First-principles data

Calculations on the reaction SiH2I2(g) → SiH2I* + I* (dissociative adsorption) at the two atoms of one dimer (bare Si and bare Si) on otherwise chlorine-covered silicon (001)-(2×1) surface (cell cross-section 2.36 nm² parallel to the surface) with HSE06-D3(BJ)//r2SCAN+rVV10 with a ωB97M-V cluster correction (remark: not checked against measurements) yield an adsorption energy before reaction (negative if bound) of -1.11 eV and an E(product) − E(separated reactants) of -2.67 eV.